First-principles data

Formula; Space group; Theory; Remark; Result
scandium monocarbide (ScC); Pnma; r2SCAN; metallic, and in good metals electrons carry most of the heat; "ratio of bulk to shear moduli (K/G) 1.58; longitudinal elastic wave velocity (vl) 8.85 km s⁻¹; transverse sound velocity 5.19 km s⁻¹; Debye-averaged speed of sound 5.75 km s⁻¹; Debye temperature 740 K; minimum lattice thermal conductivity κ_min 2.0 W/(m K)"
PdTiSe2; C2/m; HSE06; -; "theoretical direct gap Eg^dir 1.19 eV; theoretical band gap including spin-orbit coupling 1.12 eV"
Mo4ZnAlC2; P-6m2; r2SCAN; -; "ħω_p 4.63 eV; RMS Fermi velocity 5.06 ×10⁵ m/s; product of resistivity and mean free path 12.2 ×10⁻¹⁶ Ω m²; minimum unscreened plasma frequency 2.38 eV; maximum plasma energy ħω_p 5.42 eV; product of resistivity and electron mean free path along the most favourable axis 9.11 ×10⁻¹⁶ Ω m²"
Ra2PuO2(PO4)2; C2/m; r2SCAN+U; -; "average QTAIM atomic volume of Ra 28.8 Å^3; average QTAIM atomic volume of Pu 14.5 Å^3; average QTAIM atomic volume of P 2.9 Å^3; average QTAIM atomic volume of O 16.6 Å^3"
C12H15BN2; P21/m; r2SCAN + spin-orbit coupling; -; SOC-corrected r2SCAN band gap 3.19 eV
Ca2PdZn4Ga3; P-4m2; r2SCAN; -; "real part of the relative permittivity at 633 nm -7.4; absorptive part ε2 of the complex permittivity for 633 nm light 15"
BaMgMnTe3; Cmcm; r2SCAN+rVV10; -; "closest Mn–Te contact distance 2.68 Å; closest Mg–Te contact distance 2.98 Å; closest Ba–Te contact distance 3.52 Å"
Ag8Ga6Sn; R-3; r2SCAN; -; ρλ product along the least favorable axis 13.1 ×10⁻¹⁶ Ω m²
LiInTeSe; Cc; r2SCAN+rVV10; -; theoretical lowest direct energy gap with spin–orbit effects 1.71 eV
EuCuSn2; Cmcm; r2SCAN; -; N(EF) with SOC 0.66 per eV per atom
CsRb2UF6; R3; r2SCAN+U; -; average electron effective mass 0.58 m_e
CoGa2TeO8; Cmmm; r2SCAN+U; -; Weiss constant θ -21 K
Ba2LaNbO6; I4/m; r2SCAN; -; VB1–VB2 splitting 0.05 eV
YAu3Al2; Cmmm; r2SCAN; -; "bare intraband plasma frequency ħω_p 5.71 eV; smallest eigenvalue of the unscreened plasma frequency tensor 5.34 eV; lowest plasmon frequency 12.40 eV; −Re(ε)/Im(ε) at a wavelength of 633 nm 0.15; total solar absorptance of an opaque surface 39 %; VLT (10 nm film) 31 %"
Pd5Cu2Ag; I4/mmm; r2SCAN; -; "C11 264 GPa; C12 95.8 GPa; C13 146 GPa; C33 209 GPa; C44 76.4 GPa; C66 27.9 GPa"
LiCaNpO5; C2/c; r2SCAN shifted to the HSE06 gap; -; "principal refractive index at 589 nm (axis inclined 58° to c) 2.07; n (E ∥ b, λ = 589 nm) 2.08; n (λ = 589 nm, E at 32° to a) 2.12"